Computed values

KIn(SH)4 [I-4] was studied in DFT-HSE06, where its computed least direct gap equals 4.07 eV and its computed band gap with spin-orbit coupling equals 4.07 eV.